First-principles data

HSE06 predicts that a substitutional Mo impurity at the Al site (MoAl) in α-aluminium oxide (spin-polarized, total moment 3 μB at charge state 0 and 2 μB at charge state -1) has an offset ΔQ of the potential energy curve minima for charge states 0 and -1 of 1.28 amu^½ Å and a largest atomic displacement between the 0 and -1 charge states of 0.10 Å.

r2SCAN+rVV10 predicts that a loss peak (mostly the O-H stretch of hydrogen-bonded OH bonded to Si) in the infrared difference spectrum (after less before, reacting groups only, field normal to the surface, 20 cm-1 line width) of the step O-H* + HfCl4 → O-HfCl3* + HCl on α-quartz SiO2(0001) covered with geminal silanols at a density of 9.7 nm⁻² (computational cell 1.4 nm² in area) (remark: such values missed their lab check in r2SCAN+rVV10; the product may have lower forms) has a harmonic frequency of 3418 cm-1.